First-principles data

1. Mg6Rh8ZnCd (Cmmm, No. 65): r2SCAN density 8.060 g/cm³, mean distance to the nearest neighbour 2.645 Å, lattice constant a 6.191 Å, lattice constant b 12.35 Å, lattice constant c 6.181 Å, mean distance from the Rh site to its 12 nearest neighbours 2.798 Å
2. lead metavanadate (PbV2O6) (P-31m, No. 162): r2SCAN density 5.895 g/cm³, mean distance to the nearest neighbour 1.940 Å, lattice constant a 4.985 Å, lattice constant c 5.302 Å, mean distance from the Pb site to its 6 nearest neighbours 2.519 Å; vs observed: PbV2O6 (Pnma): density = 5.88 g/cm³